Calculated properties

Rh on Hf's site in monoclinic HfO2 (P21/c) was studied in HSE06, where its lowest stable charge state q equals -3 e.
Within ωB97M-V//ωB97X-D3(BJ), gaseous IF7 (name: iodine heptafluoride) is found to have an energy of the optimised cation (weakly bound fragments) relative to the cation at the neutral geometry of -2.30 eV and an energy change of the anion on relaxation from the neutral geometry of -1.12 eV.
Within r2SCAN, GaN (P63mc) with Cd on 2.08% of the Ga sites (9.2×10²⁰ cm⁻³) (periodic array of neutral dopants, at the undoped r2SCAN lattice, no spin-orbit coupling) (remark: not checked against measurements) is found to have a change in energy with doping of the lowest level split from the top of the valence band, for minority spin of -0.269 eV, a spectral weight of the lowest VBM-derived level (minority spin) of 22 %, a change in energy with doping of the next-to-lowest level split from the top of the valence band, for minority spin of 0.149 eV and a minority-spin spectral weight of the second-lowest level of the split valence band edge of 74 %.
Within r²SCAN+rVV10//rev-vdW-DF2, CH3NH2* → CH2NH2* + H* on the Si-terminated NbSi2(10-12) surface (remark: not checked against measurements; the surface itself rearranges) is found to have a ΔE_rxn (species adsorbed separately) of -0.27 eV.